Relaxed structures from a DFT study of Cl on O's site next to a vacancy of O in ZrO2 (P21/c); on the O site with 3 Zr at 2.05 to 2.16 Å

They can include metastable forms, forms that only their symmetry keeps from distorting, and reference structures, such as a clean host or a free molecule. Many lattices were held, and may come from another functional. Learned potentials proposed many of the starting structures, and made any amorphous part.

A supercell with the defect (1 Cl, 94 O and 48 Zr atoms, charge -1), relaxed in r2SCAN:
143
Lattice="-4.2917 -10.4497 -5.2508 4.2917 -10.4497 5.2508 -11.1685 5.2249 5.2802" pbc="T T T"
Zr -3.383 -10.228 -3.732
O -4.976 -9.153 -2.76
O -4.48 -6.652 -2.551
O -4.483 -11.823 -2.51
O -2.641 -14.811 -1.805
O -7.78 -9.6 -1.825
O -2.639 -9.594 -1.819
Zr -6.053 -10.68 -1.531
Zr -5.987 -5.456 -1.502
Zr -3.813 -13.292 -1.074
Zr -8.947 -8.06 -1.093
Zr -3.834 -8.078 -1.102
O -2.078 -17.434 -0.848
O -7.233 -12.189 -0.82
O -2.088 -12.181 -0.815
O -7.23 -7.002 -0.791
O -2.089 -6.978 -0.815
O -12.419 -6.937 -0.787
O -0.193 -19.582 -0.127
O -5.395 -14.423 -0.101
O -0.242 -14.388 -0.141
O -10.553 -9.164 -0.101
O -5.398 -9.226 -0.116
O -0.24 -9.198 -0.109
O -0.234 -3.996 -0.077
O -10.586 -3.941 -0.088
O -4.908 -11.739 0.123
O -4.883 -6.605 0.142
O -10.066 -6.481 0.131
O -5.719 -4.032 0.063
O -3.083 -3.532 0.734
O -3.069 -13.94 0.817
O -8.218 -8.73 0.829
O -3.046 -8.749 0.809
O -13.365 -3.455 0.864
O -8.308 -3.415 0.89
Zr -1.341 -18.067 1.101
Zr -6.474 -12.846 1.116
Zr -1.321 -12.833 1.094
Zr -11.637 -7.616 1.116
Zr -6.498 -7.606 1.115
Zr -1.334 -7.635 1.113
Zr -11.627 -2.368 1.15
Zr -6.487 -2.386 1.134
Zr -1.328 -2.475 1.164
Zr 0.888 -15.449 1.533
Zr 0.922 -10.253 1.51
Zr -9.401 -10.231 1.542
Zr -4.25 -10.24 1.534
Zr -9.408 -4.991 1.55
Zr -4.278 -5.048 1.508
Zr 0.911 -5.024 1.526
Zr -4.261 0.197 1.503
Zr -4.231 -15.46 1.557
O -2.522 -0.928 1.731
O -2.539 -16.589 1.807
O -7.68 -11.343 1.838
O -2.554 -11.345 1.823
O -12.831 -6.095 1.827
O -7.691 -6.085 1.839
O -2.525 -6.131 1.824
O -7.696 -0.843 1.854
O -0.781 -14.392 2.44
O -5.837 -14.332 2.529
O -10.974 -9.1 2.525
O -5.827 -9.11 2.525
O -0.642 -9.111 2.524
O -10.991 -3.872 2.549
O -0.682 -3.893 2.531
O -5.821 1.338 2.516
O -5.829 -3.883 2.588
O -0.233 -11.834 2.705
O -5.346 -17.026 2.76
O -10.489 -11.773 2.757
O -5.347 -11.797 2.762
O -10.507 -6.572 2.758
O -5.354 -6.571 2.753
O -0.186 -6.567 2.752
O -10.52 -1.334 2.78
O -5.342 -1.342 2.756
O -3.491 -9.566 3.45
O -3.465 -4.326 3.411
O -8.647 -14.776 3.459
O -3.501 -14.794 3.453
O 1.672 -9.657 3.482
O -8.654 -9.589 3.475
O -8.676 -4.371 3.512
O -8.651 0.903 3.485
Zr -1.754 -10.692 3.725
Zr -6.896 -10.646 3.746
Zr -1.773 -5.457 3.742
Zr -6.918 -0.2 3.736
Zr -6.914 -15.883 3.752
Cl 2.389 -12.638 3.822
Zr -12.062 -10.655 3.757
Zr -12.068 -5.443 3.751
Zr -6.924 -5.434 3.757
Zr -12.104 -0.23 3.764
Zr -4.678 -2.838 4.15
Zr 0.169 -13.563 4.174
Zr -4.674 -13.294 4.177
Zr -9.783 -13.213 4.187
Zr -9.827 -8.051 4.172
Zr -4.683 -8.055 4.16
Zr 0.474 -8.066 4.156
Zr -9.847 -2.821 4.19
Zr -9.852 2.408 4.182
O -8.068 -7.017 4.425
O -8.102 -1.737 4.445
O -2.952 -12.19 4.456
O -8.091 -12.148 4.492
O -2.961 -6.951 4.459
O -1.11 -9.18 5.137
O -6.262 -9.155 5.161
O -6.257 -3.942 5.173
O -10.935 -11.712 5.376
O -5.783 -11.683 5.396
O -0.622 -11.709 5.358
O -10.898 -6.487 5.373
O -5.752 -6.477 5.37
O -0.612 -6.513 5.375
O -10.929 -1.289 5.415
O -5.769 -1.253 5.373
O -11.033 3.988 5.381
O -3.929 -8.699 6.085
O 1.229 -8.733 6.054
O -3.903 -3.494 6.055
O -9.127 -3.398 6.139
O -9.105 1.771 6.105
O -9.105 -8.648 6.157
Zr -7.354 -2.362 6.347
Zr -7.35 -7.591 6.378
Zr -2.184 -7.624 6.368
Zr -5.115 -10.21 6.809
Zr -5.075 -5.006 6.768
O -8.39 -5.882 6.897
O -8.54 -11.262 7.118
O -3.362 -6.089 7.074
O -8.504 -0.825 7.063
O -6.68 -9.089 7.8
O -6.644 -3.818 7.772
O -6.143 -6.522 7.999
Zr -7.632 -5.236 8.919
